[GFN1-xTB (tight binding)] Al2As3Ga [I-4m2], -1.2% isotropic strain within the (110) plane: energy relative to the unstrained cell = 1.703 meV/atom, mean in-plane stress, positive in tension = -1.032 GPa
[rVV10] ClHSZr [R3m], -2.4% uniaxial strain parallel to [1-100]: energy relative to the unstrained cell = 4.847 meV/atom, uniaxial stress, positive in tension = -3.785 GPa
[r²SCAN+D3(BJ)-ATM] O6Sr2TiZr [C2/m], -0.8% isotropic strain within the (001) plane: energy relative to the unstrained cell = 1.637 meV/atom, mean in-plane stress, positive in tension = -2.574 GPa
[PET-OMat-S (machine-learned potential)] CdGeP2 chalcopyrite, -0.5% isotropic strain within the (001) plane: energy relative to the unstrained cell = 0.304 meV/atom, mean in-plane stress, positive in tension = -0.444 GPa
[PET-OMat-S+D3(BJ) (machine-learned potential)] AsIn4NPSb [Cm], +0.75% uniaxial strain parallel to [010]: energy relative to the unstrained cell = 0.166 meV/atom, uniaxial stress, positive in tension = 0.294 GPa
[PET-MAD-S 1.6 (machine-learned potential)] AuNi4Sc [F-43m], +2.4% uniaxial strain parallel to [111]: energy relative to the unstrained cell = 4.734 meV/atom, uniaxial stress, positive in tension = 4.873 GPa
[PET-OMat-S+D3(BJ) (machine-learned potential)] Al3AsPSb [Cm], [010]–[001] shear strain: +2.25%: energy relative to the unstrained cell = 1.448 meV/atom, shear stress = 0.861 GPa
[rVV10] AgCNO [P21/m], -4.5% uniaxial strain parallel to [100]: energy relative to the unstrained cell = 2.888 meV/atom, uniaxial stress, positive in tension = -1.508 GPa
[OFR2] Ga2AlPAs2 [P3m1], +1.5% biaxial strain in the (0001) plane, other dimensions held: energy relative to the unstrained cell = 5.518 meV/atom, mean in-plane stress, positive in tension = 2.528 GPa
[DFT-HSE06] Si7Sn [R3], +4.5% isotropic strain within the (0001) plane: energy relative to the unstrained cell = 37.98 meV/atom, mean in-plane stress, positive in tension = 6.604 GPa
[TM] Mg5Se2Te3 [I-4m2], +0.8% uniaxial strain parallel to [001]: energy relative to the unstrained cell = 0.105 meV/atom, uniaxial stress, positive in tension = 0.145 GPa
[EAM (force field)] Pd7Ti [Fm-3m], +3% biaxial (001) strain at constant perpendicular cell length: energy relative to the unstrained cell = 26.35 meV/atom, mean in-plane stress, positive in tension = 8.526 GPa
[DFT (LDA)] CaO, +1.6% biaxial (111) strain at constant perpendicular cell length: energy relative to the unstrained cell = 6.106 meV/atom, mean in-plane stress, positive in tension = 4.649 GPa
[SevenNet-l3i5 (machine-learned potential)] Ca4ClIN2 [R-3m], +2.4% isotropic strain within the (11-20) plane: energy relative to the unstrained cell = 7.708 meV/atom, mean in-plane stress, positive in tension = 2.325 GPa
[DFT-r2SCAN] InBiO4 [Cmmm], -1.5% biaxial strain in the (001) plane: energy relative to the unstrained cell = 4.454 meV/atom, mean in-plane stress, positive in tension = -3.607 GPa
[PET-OMat-S (machine-learned potential)] Ba6S2Se3Te [C2/m], -1% isotropic strain within the (001) plane: energy relative to the unstrained cell = 1.757 meV/atom, mean in-plane stress, positive in tension = -0.760 GPa
[PET-OMAD-S (machine-learned potential)] thortveitite-type Ge2In2O7 [C2/m], +1% isotropic strain within the (001) plane: energy relative to the unstrained cell = 1.414 meV/atom, mean in-plane stress, positive in tension = 1.722 GPa
[CHGNet 0.3.0+D3(BJ) (machine-learned potential)] K2Li2Se4Ti [C222], [100]–[001] shear strain: +0.75%: energy relative to the unstrained cell = 0.027 meV/atom, shear stress = 0.042 GPa
[r²SCAN+SOC] Mg2Pd3Sb [P-3m1], +1.2% isotropic strain within the (0001) plane (remark: doubtful): energy relative to the unstrained cell = 3.215 meV/atom
[PET-OMat-S (machine-learned potential)] AsGaInN [Pmn21], -2% isotropic strain within the (001) plane: energy relative to the unstrained cell = 5.812 meV/atom, mean in-plane stress, positive in tension = -2.416 GPa
[mBEEF] CN [Pnnm], -4.5% isotropic strain within the (010) plane: energy relative to the unstrained cell = 90.04 meV/atom, mean in-plane stress, positive in tension = -54.03 GPa
[r²SCAN+SOC] Al2In3PSb4 [R3m], +3% isotropic strain within the (0001) plane: energy relative to the unstrained cell = 17.82 meV/atom, mean in-plane stress, positive in tension = 2.945 GPa
[DFT-PBEsol] B20 CoSi, +1.2% uniaxial strain parallel to [110]: energy relative to the unstrained cell = 1.516 meV/atom, uniaxial stress, positive in tension = 3.791 GPa
[DFT (LDA)] BrH4ILi2O2 [Pmm2], +1% [001] uniaxial strain, lateral dimensions fixed: energy relative to the unstrained cell = 0.230 meV/atom, uniaxial stress, positive in tension = 0.570 GPa
[rMS-RPBEl] AlAsInP [Pmm2], +1.5% uniaxial strain parallel to [001]: energy relative to the unstrained cell = 1.163 meV/atom, uniaxial stress, positive in tension = 0.996 GPa
[DFT-PBEsol] BaSrTe2 [P4/mmm], +2% uniaxial strain along [001], other dimensions held: energy relative to the unstrained cell = 3.555 meV/atom, uniaxial stress, positive in tension = 1.442 GPa
[DFT-r2SCAN] InO4Ta [C2/m], +1.5% [010] uniaxial strain, lateral dimensions fixed: energy relative to the unstrained cell = 3.081 meV/atom, uniaxial stress, positive in tension = 4.533 GPa
[DFT-PBEsol] GeSi7 [P-43m], +2.4% uniaxial strain along [111], other dimensions held: energy relative to the unstrained cell = 6.642 meV/atom, uniaxial stress, positive in tension = 4.305 GPa
[DFT-PBEsol] 8H-ZnS [P63mc], -2.4% biaxial strain in the (10-10) plane: energy relative to the unstrained cell = 9.735 meV/atom, mean in-plane stress, positive in tension = -3.421 GPa
[r²SCAN+rVV10] 3R-MoS2 [R3m], +1% uniaxial strain along [0001]: energy relative to the unstrained cell = 0.102 meV/atom, uniaxial stress, positive in tension = 0.413 GPa
[Tersoff (force field)] O2Si [C2], -2.4% biaxial (010) strain at constant perpendicular cell length: energy relative to the unstrained cell = 8.735 meV/atom, mean in-plane stress, positive in tension = -3.695 GPa
[DFT-r2SCAN] As2BGa [P3m1], +1.2% isotropic strain within the (0001) plane: energy relative to the unstrained cell = 3.527 meV/atom, mean in-plane stress, positive in tension = 2.551 GPa